When neutral N on the C site (N_{C}) in trigonal Ti4Si2CN (space group #164) (32 atoms per supercell) is calculated with r²SCAN+D3(BJ), the near-Fermi-level density of states (DOS, window half-width ≈ 0.4 eV) is 0.383 states/eV per atom.
We ran DFT-LDA on an orthorhombic WMoGe4(010) slab (space group #65) (film 12.3 angstroms in thickness) and found that its vacuum work function is 4.64 eV.
We ran hybrid DFT (HSE06) on a tetragonal Sc4CoNi3(110) slab (space group #123) (film 4.4 angstroms in thickness) (remark: doubtful: it includes the strain energy of another functional's geometry) and found that its surface formation energy is 1.51 J/m^2.
When AgAl3In2Se8 (space group P-4) is calculated with WC, the mean atomic volume is 25.7 Å³/atom.
When monoclinic HfTiN2 (space group #12) is calculated with PET-OMat-S (machine-learned potential), the mean atomic volume is 10.8 Å³/atom.
When tetragonal V7Si (space group #139) is calculated with DFT (PBEsol), the elastic modulus C33 is 278.9 GPa, the elastic modulus C44 is 48.22 GPa, the Voigt-Reuss-Hill Poisson ratio ν_VRH is 0.372, the longitudinal sound velocity v_l (polycrystalline) is 6.633 km/s, the polycrystalline transverse sound velocity is 2.994 km/s and the Debye temperature Θ_D from the average sound velocity is 429.4 K.
When rhombohedral Au2SnSb (space group #160) is calculated with hybrid DFT (HSE06) (remark: doubtful: it includes the strain energy of another functional's geometry), the heat of formation is 0.01 eV/atom.
We ran rMS-RPBEl on a neutral vacancy on the Ni sublattice (V_{Ni}) in orthorhombic AgNi2GaF8 (space group #65) (24 atoms per supercell) and found that its total spin magnetic moment of the cell is 4.005 μB and its maximum atom-resolved spin moment is 1.735 μB.
We ran DFT (r2SCAN) on Y6Zn3SiGe2 (space group C2/m) and found that its mean Si–neighbor distance (8 nearest neighbors) is 3.063 angstrom and its mean Ge–neighbor distance (8 nearest neighbors) is 3.074 angstrom.
When Ba substituting for La in LaScC (space group Pmmn) (1 in 12) is calculated with AM05, the near-Fermi-level density of states (DOS, window half-width ≈ 0.4 eV) is 0.952 states/eV per atom.
When substitutional Pd on the Pt site (Pd_{Pt}) in tetragonal MgTiIrPt (space group #119) (site fraction 1/8) is calculated with hybrid DFT (HSE06), the substitution energy E_sub is 0.66 eV.
We ran DFT (PBEsol) on an orthorhombic TaW3Mo8(001) slab (space group #71) (film 14.2 angstroms in thickness) and found that its near-Fermi-level density of states (DOS, window half-width ≈ 0.2 eV) is 0.787 states/eV per atom.
When trigonal Hf3VAl2C2 (space group #156) is calculated with PET-OMat-S (machine-learned potential), the minimum optical phonon frequency ω_min at the Γ point (imaginary modes negative) is 57.20 cm⁻¹.
We ran mTASK on tetragonal YNbAsO (space group #129) and found that its near-Fermi-level density of states (DOS, window half-width ≈ 0.4 eV) is 0.387 states/eV per atom.
When monoclinic Fe2CoGaC (space group #10) is calculated with PBEsol+DMFT, the largest persistent d-electron local moment in the paramagnet is 0.961 μB and the largest unscreened (instantaneous) d-shell local moment is 1.956 μB.
We ran hybrid DFT (HSE06) on YCr2O6 (space group P-31m) and found that its maximum atom-resolved spin moment is 1.893 μB.
When neutral Te on the Cd site (Te_{Cd}) (site 2 of 3) in trigonal Cd5ZnSe5Te (space group #143) (36 atoms per supercell) is calculated with DFT (PBEsol) (remark: doubtful), the computed widest band gap in the vicinity of the Fermi level is 0.648 eV.
We ran r²SCAN+rVV10 on a neutral Pt-on-Ni antisite (site 1 of 4) in MnFePt2Ni4 (space group Pmm2) (32-atom cell, from the pure elements) (remark: doubtful: it includes the strain energy of another functional's geometry) and found that its defect formation energy is -0.11 eV.
We ran hybrid DFT (HSE06) on substitutional In on the Nb site (In_{Nb}) in monoclinic Ba2LaNbO6 (space group #12) (site fraction 1/4) (remark: doubtful: a hybrid seldom loses a moment, so this one has probably kept a false state from its start) and found that its computed widest band gap in the vicinity of the Fermi level is 4.217 eV, its computed energy gap between occupied and unoccupied states is 0.000 eV, its total spin magnetic moment of the cell is 0.000 μB and its maximum atom-resolved spin moment is 0.000 μB.
We ran DFT (r2SCAN) on rhombohedral KInI3 (space group #146) and found that its computed bandgap energy is 0.86 eV.
We ran hybrid DFT (HSE06) on substitutional Zn on the Cu site (Zn_{Cu}) (site 5 of 5) in triclinic Sc5Cu5O13 (space group #1) (site fraction 1/10) (remark: doubtful: the cells may be in different spin or electronic states, so their differences needn't come from the stated change) and found that its computed widest band gap in the vicinity of the Fermi level is 0.875 eV, its computed energy gap between occupied and unoccupied states is 0.875 eV, its total spin magnetic moment of the cell is 3 μB and its maximum atom-resolved spin moment is 0.692 μB.
We ran rVV10 on a tetragonal BaPd2P4(100) slab (space group #139) (film 13.6 angstroms in thickness) and found that its surface formation energy is 0.67 J/m^2.
We ran mBEEF on a cubic RhIn2(311) slab (space group #225) (film 11.4 angstroms in thickness) (remark: doubtful: it includes the strain energy of another functional's geometry) and found that its surface formation energy is 1.15 J/m^2.
We ran DFT (r2SCAN) on a rhombohedral La2PtSe(11-20) slab (space group #166) (film 12.4 angstroms in thickness) and found that its vacuum work function is 2.74 eV.